Simulation summary

HSE06 on r²SCAN geometries gives an O atom (bonded to 3 In and 1 Ga; 3.34 Å from the defect) at an O vacancy holding two H (charge +2; as one H on metal and a hydroxyl; the missing O was bonded to 3 In and 1 Zn; nearest metals In at 2.1 Å, In at 2.3 Å, Zn at 2.3 Å, In at 2.6 Å and Ga at 3.3 Å) in amorphous 4:1:1 indium-gallium-zinc oxide (remark: such values missed their lab check; a learned potential made the glass) an electric quadrupole coupling constant C_Q of the O-17 nucleus of 2.47 MHz. rev-vdW-DF2//r²SCAN+rVV10 predicts that the reaction O-H* + O-La(OH)2* → (O)2La(OH)* + H2O (condensation; following O-H* + LaCp3 → O-La(C5H5)2* + CpH and then O-La(C5H5)2* + H2O → O-La(C5H5)(OH)* + CpH and then O-La(C5H5)(OH)* + H2O → O-La(OH)2* + CpH; the grafted La is bonded to two O and three OH of the surface) on OH-terminated amorphous SiO2 (4.1 OH nm⁻²) (periodic cell with a 1.45 nm² cross section) (remark: not checked against measurements; one patch of a glass that a learned potential made; other bonds change too) has a forward activation energy E_a (from the initial state) of 0.03 eV, a back-reaction barrier from the surface-bound products of 0.21 eV and an overall ΔE‡ including the desorption step (greatest rise from any state to any that follows it) of 0.87 eV. rev-vdW-DF2 gives the band of the antisymmetric Hf-Cl stretch of Cl bonded to Hf (mixed with the motion of the slab's own bonds; one mode per cell) at the reacting site after the step HfCl3* → HfCl2* + Cl* (earlier: HfCl4 dissociates at its bond to Cl) on clean p(2×2)-reconstructed Si(100) surface with asymmetric dimers (lateral cell size 1.2 nm²) (remark: not checked against measurements; the product may have lower forms; less sure, as it couples to atoms that were held) an out-of-plane IR intensity per cell of 7.2 km/mol. r²SCAN+rVV10//rev-vdW-DF2 gives the reaction Ni(Me-amd)2* → Ni(CH3NC(CH3)NCH2)(Me-amd)* + H* on Al/Ni-terminated NiAl(110) precovered with 5.5 C2H5 per nm² (1.64 nm² cell, Me-amd: N,N'-dimethylacetamidinate) (remark: the same calculation in rev-vdW-DF2 missed its lab check on clean surfaces' barriers; the layer rearranges into a lower form than its reference; the barrier may be far too high, as the path may not begin at the reactant's lowest pose; counts from the reactant's rearranged layer; the top may be too high, as its layer is in a higher form than the reactant's; the search may have missed a lower arrangement of the layer; getting through the layer probably has a higher barrier) an E_a from the adsorbed reactant of 1.51 eV. B3LYP-D4/C-PCM with no outer waters gives aqueous-phase [Ce(H2PO4)2(H2O)7]2+ (tricapped trigonal prismatic, singlet, ligand bound by 2 phosphoryl O, protonated at phosphoryl O ×4; ligand, in any protonation state: phosphate) a shortest Ce–O(phosphoryl) bond length of 2.195 Å, a longest cerium–phosphoryl O bond length of 2.224 Å, a shortest Ce–O(water) distance of 2.488 Å and a longest Ce–OH2 bond length of 2.641 Å. r²SCAN gives a Zn atom (bonded to 4 O; 3.02 Å from the defect) at an O vacancy (charge 0; the missing O was bonded to 3 Ga; nearest metals Ga at 1.6 Å, Ga at 1.7 Å, Ga at 2.4 Å, Zn at 3.0 Å and Zn at 3.4 Å) in gallium zinc oxide (amorphous, 1 Ga per 1 Zn) (remark: not checked against measurements; a learned potential made the glass; with the core hole its sign may differ) a Zn 1s binding energy shift in the initial-state approximation, relative to the Zn mean in the pristine film of 0.02 eV and an initial-state zinc 1s core-electron binding energy minus that of the same atom without the defect of 0.13 eV. rev-vdW-DF2 gives the Al(N,N'-dimethylacetamidinate)Cl2 fragment on Al/Rh-terminated RhAl(110) (Me-amd: N,N'-dimethylacetamidinate) (remark: this method missed its lab check on binding energies) a Gibbs adsorption energy within the harmonic approximation at 200 °C and 10 Pa of -0.20 eV and a Gibbs adsorption energy within the harmonic approximation at 300 °C and 10 Pa of 0.13 eV. ωB97M-V/SMD//B3LYP-D4 predicts that the aqueous cleavage of the Si-C bond of SiH-CH2 at a corner of the cage Si4(CH2)6, whose other corners bear H (a cluster model of SiC) by acid hydrolysis with H3O⁺ (1 M etchant, +3 explicit H2O, dissociative route) (remark: this method missed its lab check; no saddle was found, so a constrained structure stands in for it; in ωB97M-V/SMD it lies below a neighboring minimum, so is no barrier from that side; probably too high, as the hydronium must stay beside the bond) has a free energy of the third transition state (Si–O bond forming, hydrogen transfer) with respect to the isolated reactants at 25 °C of 168.1 kJ/mol. r²SCAN+rVV10 predicts that an O atom (bonded to H and C; donating an H bond to S) of intact adsorbed acetic acid on bare zinc-blende ZnS(110) (coverage 0.82 per nm²) has a r(O-H) of 0.99 Å, a r(O-C) of 1.32 Å, a H···S hydrogen-bond length (as donor) of 2.31 Å and a Δz above the uppermost heavy atom of the adsorbate-free surface of 2.6 Å. r²SCAN+rVV10 gives the short-circuited Ru(0001)/Pca2_1-Hf0.5Zr0.5O2(111)/Ru(0001) heterostructure (6 cation planes thick, ordered alloy, hcp Ru strained to fit the film, abrupt single-domain model, polarization counted from cubic fluorite, with Mo in place of the metal of the electrode's first plane at its top interface, polarized away from the top interface, at the interface that the polarization points toward) (remark: not checked against measurements) a number of contacts per unit area between film Hf and electrode Ru atoms of 13.3 per nm², a shortest Hf(film)–Ru(electrode) distance of 2.94 Å and an interatomic distance averaged over Hf(film)···Ru(electrode) contacts of 3.25 Å. HISS predicts that H interstitial near the Si(111) interface with SiO2 (position 5.3 Å into a-SiO2 from interface 2, 1 O nearest neighbours at charge +1, 1 Si nearest neighbours at charge -1, E_F at the top of the Si valence band, chemical potential set by H2 molecules) (remark: one site in one model; its depth differs with its charge; not checked against measurements) has an E_f (q = +1) of 0.74 eV. ωB97M-V/SMD//B3LYP-D4 with no outer waters gives the aqueous conversion of [Zr(C2H4NO2)2(OH)3]⁻ (pentagonal bipyramidal, singlet, ligand bound by 2 amine N and 2 carboxyl O) to [Zr(C2H4NO2)2(OH)3(H2O)]⁻ (dodecahedral, singlet, ligand bound by 2 amine N and 2 carboxyl O) (balanced by liquid water; ligand, in any protonation state: glycinate) (remark: not checked against measurements) a standard Gibbs energy difference (products − reactants) at 25 °C of 28.3 kJ/mol.